When IrCo₂Al(110) surface in P4/mmm (5.5 Å thick) is calculated with r²SCAN, the mean NN distance is 2.510 Å, the geometric slab thickness excluding atomic radii is 4.111 Å and the shortest interatomic distance is 2.481 Å.

When Hf₅TaFe₄(110) surface in P4/mmm (8.8 Å thick) is calculated with r²SCAN, the mean NN distance is 2.624 Å, the geometric slab thickness excluding atomic radii is 6.832 Å and the shortest interatomic distance is 2.515 Å.